Crystal & System & Theory & Remark & Result \\
\hline
amorphous In-Ga-Zn-O (In:Ga:Zn = 3:2:1) & nearest metal to an H on metal at interstitial H (charge -1) & HSE06 ΔSCF on r²SCAN geometries & not checked against measurements; a learned potential made the glass; without the cell's charged background, about 0.2 eV higher per unit of positive charge; some sites aren't minima in HSE06; some sites include a lasting rearrangement of the glass; most sites probably have a lower form & In 3d ⟨ΔE$_b$⟩ over 16 In sites (zero at the mean In binding energy of the film without defects) -0.10 eV; min. ΔBE(In 3d) (16 In sites, vs. mean In BE of the defect-free film) -0.83 eV; In 3d chemical shift with respect to the average In 3d binding energy in the defect-free film, highest of 16 sites where that atom is indium 0.37 eV; relative In 3d binding energy (In mean in the defect-free film set to zero), mean across the 5 sites with 4 O + 1 H coordination -0.18 eV; relative In 3d binding energy (In mean in the defect-free film set to zero), mean across the 10 sites with 5 O + 1 H coordination -0.03 eV \\
amorphous In-Ga oxide (In:Ga = 3:1) & In atom (with a share of the trapped electrons; neighbours O at 2.24, 2.25, 2.30 and 2.33 Å; nearest metal In at 3.01 Å; 1.65 Å from the defect) at an O vacancy (charge 0; the missing O was bonded to 3 In and 1 Ga; nearest metals In at 1.7 Å, In at 2.0 Å, Ga at 2.4 Å, In at 2.7 Å and In at 3.6 Å) & r²SCAN ΔSCF & not checked against measurements; a learned potential made the glass & In 3d core-level binding energy shift relative to the In average in the defect-free film -0.08 eV \\
amorphous In-Ga-Zn-O (In:Ga:Zn = 4:2:3) & In atom (neighbours O at 2.10, 2.13, 2.15, 2.15 and 2.20 Å; nearest metal Zn at 3.24 Å; 2.14 Å from the defect) at an O vacancy (charge +2; the missing O was bonded to 2 In, 1 Ga and 1 Zn; nearest metals In at 2.1 Å, Zn at 2.3 Å, Ga at 2.5 Å, In at 2.7 Å and In at 3.4 Å) & HSE06 ΔSCF on r²SCAN geometries & not checked against measurements; a learned potential made the glass; without the cell's charged background, about 0.2 eV higher per unit of positive charge & In 3d core-level binding energy shift relative to the In average in the defect-free film 0.51 eV \\
amorphous In-Ga oxide (In:Ga = 1:2) & In atom (neighbours O at 2.05, 2.11, 2.17, 2.17 and 2.24 Å; nearest metal Ga at 3.13 Å), defect-free, quenched sample 6 & LAK ΔSCF on r²SCAN geometries & not checked against measurements; a learned potential made the glass & In 3d core-level binding energy shift relative to the In average in the defect-free film 0.21 eV \\
amorphous In-Ga-Zn-O (In:Ga:Zn = 1:3:6) & In atom (neighbours O at 2.06, 2.10, 2.14, 2.14 and 2.18 Å; nearest metal Zn at 3.01 Å), pristine, quenched model 7 & LAK ΔSCF on r²SCAN geometries & not checked against measurements; a learned potential made the glass & In 3d core-level binding energy shift relative to the In average in the defect-free film 0.03 eV \\
amorphous In-Ga-Zn oxide (In:Ga:Zn = 4:1:1) & In atom (with a share of the trapped electrons; neighbours O at 2.01, 2.16 and 2.19 Å; nearest metal In at 2.74 Å; 4.03 Å from the defect) at interstitial H (charge -1; as a hydroxyl; nearest metals In at 2.6 Å, In at 2.7 Å, In at 2.7 Å, In at 3.0 Å and In at 3.1 Å) & r²SCAN ΔSCF & not checked against measurements; a learned potential made the glass; it may ionize in a larger cell; metals trap two of the electrons, and in HSE06 such forms are almost never as stable as charge +1; without the cell's charged background, about 0.2 eV higher per unit of positive charge & In 3d core-level binding energy shift relative to the In average in the defect-free film -0.68 eV \\
amorphous In2O3 & In atom (with a share of the trapped electrons; neighbours O at 2.16, 2.18, 2.19, 2.25 and 2.53 Å; nearest metal In at 2.85 Å; 3.92 Å from the defect) at interstitial H (charge -1; as a hydroxyl; nearest metals In at 2.6 Å, In at 2.7 Å, In at 2.8 Å, In at 3.5 Å and In at 3.6 Å) & r²SCAN ΔSCF & not checked against measurements; a learned potential made the glass; the structure isn't a minimum in HSE06; it may ionize in a larger cell; metals trap two of the electrons, and in HSE06 such forms are almost never as stable as charge +1; includes a lasting rearrangement of the glass; without the cell's charged background, about 0.2 eV higher per unit of positive charge & In 3d core-level binding energy shift relative to the In average in the defect-free film -0.07 eV \\
In-Zn-O in the amorphous phase (In:Zn at. ratio 2:1) & In atom (neighbours O at 2.08, 2.10, 2.21, 2.22, 2.30 and 2.33 Å; nearest metal Zn at 2.97 Å; 2.53 Å from the defect) at an O vacancy (charge +2; the missing O was bonded to 3 In and 1 Zn; nearest metals In at 2.0 Å, Zn at 2.4 Å, In at 2.5 Å, In at 2.6 Å and Zn at 3.2 Å) & r²SCAN ΔSCF & not checked against measurements; a learned potential made the glass; without the cell's charged background, about 0.2 eV higher per unit of positive charge & In 3d core-level binding energy shift relative to the In average in the defect-free film 0.24 eV \\